First-principles data

| compound | system | functional | shortest Ru-Ru bond length at the adsorbate/surface interface [Å] | nearest-neighbour C_ads–Ru_surf distance [Å] | nearest-neighbour O_ads–Ru_surf distance [Å] | longest C-C bond length in the adsorbate [Å] | maximum Ru-C bond length within the adsorbate [Å] | Ru–O bond length in the adsorbate [Å] |
|---|---|---|---|---|---|---|---|---|
| RuO(dmpd) adsorbed on Ru(10-11) | dmpd: 2,4-dimethylpentadienyl | rev-vdW-DF2 | 2.50 | 2.17 | 2.05 | 1.52 | 2.25 | 2.13 |